Computed values

According to r2SCAN on HSE06 geometries, a copper atom occupying a silicon lattice site (Cu_Si) in 4H-SiC (4H polytype, charge 0, spin 3/2, on the hexagonal site of Si, about C3v symmetry, nucleus: Si with 4 C at 1.86 to 1.90 Å, 3.1 Å from the atom with the most spin, mean of 3 alike) has a net spin on the atom (in its Voronoi cell) of 0.011 electrons.
According to r2SCAN on HSE06 geometries, the complex formed by substitutional arsenic and substitutional zinc (As_Si–Zn_Si) in c-Si (charge +1, spin 1, about C3v symmetry, nucleus: Si with 4 Si at 2.35 to 2.37 Å, 3.86 Å from the atom with the most spin, mean of 6 alike) (remark: the ground state is unsure; probably depends on the cell's size) has a net spin on the atom (in its Voronoi cell) of 0.033 electrons.
At the r2SCAN on HSE06 geometries level, an oxygen divacancy (V_O–V_O) in monoclinic HfO2 (charge +1, spin 1/2, on the O site with 4 Hf at a mean 2.20 Å and the O site with 3 Hf at a mean 2.08 Å, about C1 symmetry, nucleus: Hf with 5 O at 2.02 to 2.16 Å, 4.06 Å from the atom with the most spin) shows a net spin on the atom (in its Voronoi cell) of 0.135 electrons.
According to PBEsol on HSE06 geometries, the complex formed by a titanium atom occupying a silicon lattice site and a nitrogen vacancy (Ti_Si–V_N) in β-Si3N4 (P6_3/m) (charge -3, spin 1, on the N site with 3 Si at a mean 1.74 Å, about Cs symmetry, nucleus: Si with 4 N at 1.66 to 1.76 Å, 3.3 Å from the atom with the most spin) (remark: the ground state is unsure) has a net spin on the atom (in its Voronoi cell) of 0.006 electrons.
At the HSE06 hybrid DFT level, the complex formed by a boron atom occupying a silicon lattice site and hydrogen in an interstitial position (B_Si–H_i) in alpha-quartz SiO2 (charge +1, spin 1/2, about C1 symmetry, nucleus: Si with 4 O at 1.59 to 1.71 Å, 1.71 Å from the atom with the most spin) (remark: HSE06, which gave the structure, may spread the hole too far) shows a net spin on the atom (in its Voronoi cell) of -0.007 electrons, a net s spin on the atom (in its PAW sphere) of -0.002 electrons, a net p spin on the atom (in its PAW sphere) of -0.006 electrons and a net d spin on the atom (in its PAW sphere) of -0.002 electrons.
At the r2SCAN on HSE06 geometries level, the complex formed by a fluorine atom occupying an oxygen lattice site and an indium vacancy (F_O–V_In) in bixbyite In2O3 (Ia-3) (charge -1, spin 1/2, on the In site with 6 O at a mean 2.19 Å, about C1 symmetry, nucleus: In with 6 O at 2.11 to 2.27 Å, 2.27 Å from the atom with the most spin) (remark: this charge is never the stable one) shows a net spin on the atom (in its Voronoi cell) of -0.006 electrons.
According to PBEsol on HSE06 geometries, a vacancy of O in HfSiO4 (I41/amd) (charge +1, spin 1/2, about Cs symmetry, nucleus: Si with 3 O at 1.61 Å, with the most spin) (remark: this charge is never the stable one) has a net spin on the atom (in its Voronoi cell) of 0.492 electrons.
At the r2SCAN on HSE06 geometries level, F on O's site next to interstitial H in Si2N2O (Cmc21) (charge -1, spin 1/2, about Cs symmetry, nucleus: Si with 1 O at 1.64 Å and 3 N at 1.72 to 1.73 Å, 3.07 Å from the atom with the most spin, mean of 2 alike) (remark: this charge is never the stable one) shows a net spin on the atom (in its Voronoi cell) of 0.009 electrons.